the tetragonal AgPtSc (100) surface (No. 129) (8.7 Å thick layer) was studied in r2SCAN, where its calculated band gap equals 0.0 eV.
the trigonal In₂Sc₃Mg (10-10) surface (No. 164) (4.3 Å thick layer) was studied in HISS, where its calculated band gap equals 0.0 eV.
Within GAM, the orthorhombic NiBaSi (001) surface (No. 64) (15.0 Å thick layer) is found to have a calculated band gap of 0.0 eV.
ZrSnS4 (Cm) was studied in rVV10, where its calculated band gap equals 0.0 eV.
orthorhombic CsO4I (Pnma) was studied in WC, where its calculated band gap equals 3.1 eV.
Nb3V3GeSi2 (P-62m) was studied in r2SCAN, where its calculated band gap equals 0.0 eV.
Within HSE06, the (101) surface of SrRh2Sn2 (I4/mmm) (4.1 Å film) is found to have a calculated band gap of 0.0 eV.
the tetragonal Al₂Ni (100) surface (No. 139) (10.0 Å thick layer) was studied in HSE03, where its calculated band gap equals 0.0 eV.
orthorhombic GaAl₂Cu₂NiZrSc₂ (No. 38) was studied in HSE06, where its calculated band gap equals 0.0 eV.
tetragonal Sn₂CdSe₃ (No. 139) was studied in rev-vdW-DF2, where its calculated band gap equals 0.0 eV.
Within HSE06, the tetragonal Au₂LaCa₂ (101) surface (No. 127) (7.6 Å thick layer) is found to have a calculated band gap of 0.0 eV.
orthorhombic LaMgNO (No. 26) was studied in AM05, where its calculated band gap equals 1.0 eV.
Within HSE06, the monoclinic ordered AlP₀.₆As₀.₄ (010) surface (No. 8) (7.8 Å thick layer) is found to have a calculated band gap of 2.0 eV.
Within HSE06, the monoclinic Sn₆Cu₂Au₃Co (100) surface (No. 12) (19.4 Å thick layer) is found to have a calculated band gap of 0.0 eV.
Within r2SCAN, orthorhombic Pd₅Co₄Fe (No. 47) is found to have a calculated band gap of 0.0 eV.
Within HSE12, the (001) surface of IrBiTe (P213) (16.3 Å film) is found to have a calculated band gap of 0.8 eV.
A thin film exposing the (10-10) face of Mn₃Zr₃Ge₂Si (thickness ≈ 11 Å, indices referred to the ordered cell, Pb substituted for the outermost Ge) was studied in HSE06, where its calculated band gap equals 0.0 eV.
Within HSE12, NbPt4Pd2 (C2/m) is found to have a calculated band gap of 0.0 eV.
The (110) surface of Ti2MoSb (P4/mmm) (4.8 Å film) was studied in HSE06, where its calculated band gap equals 0.0 eV.
the trigonal Sn₂Au₂LaBa (11-20) surface (No. 164) (7.2 Å thick layer) was studied in r2SCAN, where its calculated band gap equals 0.0 eV.
triclinic ordered Ba₂ZnAs₀.₅P₁.₅ (No. 1) was studied in r2SCAN0, where its calculated band gap equals 1.6 eV.
Within HSEsol, the rhombohedral ZnMg₄Ca₂ (0001) surface (No. 166) (22.2 Å thick layer) is found to have a calculated band gap of 0.0 eV.
Within TASK, cubic Bi₃Ba (No. 221) is found to have a calculated band gap of 0.0 eV.
Within HSE06, monoclinic Pb₂Sn₂MgSe₅ (No. 8) is found to have a calculated band gap of 0.7 eV.